crystal & symmetry & system & functional & remark & result \\
\hline
P$_{2}$Se$_{6}$Sn$_{2}$ & P2$_{1}$/c, no. 14 & V$_{\mathrm{P}}$ & r2SCAN+rVV10 with HSE06 band edges & further charges may be stable & (1+/1−) charge transition level above the VBM 0.80 eV; (1+/1−) charge transition level below the CBM 0.91 eV \\
KPO3 & P21/c & O vacancy, site 4e at 0.27 0.55 0.03 & r2SCAN with HSE06 band edges & further charges may be stable & (2+/0) charge transition level above the VBM 2.82 eV; (2+/0) charge transition level below the CBM 4.22 eV \\
Si2(CN2)N2 & Aea2 & interstitial W & hybrid DFT (HSE06) & - & (0/1−) charge transition level above the VBM 4.04 eV; (0/1−) charge transition level below the CBM 1.75 eV; (1−/3−) charge transition level above the VBM 5.10 eV; (1−/3−) charge transition level below the CBM 0.69 eV \\
AlNbO$_{6}$Sr$_{2}$ & Fm-3m, no. 225 & Ti$_{\mathrm{Nb}}$ & r2SCAN with HSE06 band edges & - & (0/1−) charge transition level above the VBM 0.77 eV; (0/1−) charge transition level below the CBM 3.74 eV \\